Simulation summary

Calculations on a (10-11)-oriented surface of HoPdIn (P-62m) with r2SCAN yield a surface energy of 1.27 J/m^2.
Calculations on a (101)-oriented surface of Ta2B (I4/mcm) with r2SCAN yield a surface energy of 3.36 J/m^2.
Calculations on a (20-21)-oriented surface of CaGa5 (P6/mmm) with r²SCAN+rVV10 yield a surface energy of 0.62 J/m^2.
With r2SCAN, we obtain for the (111) surface of Fe14CoGe (Cmmm) a surface energy of 2.38 J/m^2.